| Compound | Symmetry | Theory | Result |
|---|---|---|---|
| Zr2Co3Ni4 | Fmmm | DFT (r2SCAN) | Ni NQCC (absolute value) 9.89 MHz; highest nuclear quadrupole resonance frequency of nickel 5.18 MHz |
| CaMgPtGa | C2/m | DFT (r2SCAN) | Mg NQCC (absolute value) 8.90 MHz; highest nuclear quadrupole resonance frequency of magnesium 2.47 MHz; EFG tensor eigenvalue Vzz for Ga 5.95 ×10²¹ V/m²; (Vxx − Vyy)/Vzz at the Ga site 0.11; Ga NQCC (absolute value) 24.6 MHz; highest nuclear quadrupole resonance frequency of gallium 12.3 MHz |
| Cu2(AsO4)Cl | P21/m | r2SCAN+U | Cl NQCC (absolute value) 14.1 MHz; highest nuclear quadrupole resonance frequency of chlorine 7.51 MHz |
| Ni7ZnAs2 | I4/mmm | DFT (r2SCAN) | As NQCC (absolute value) 1.16 MHz; highest nuclear quadrupole resonance frequency of arsenic 0.580 MHz |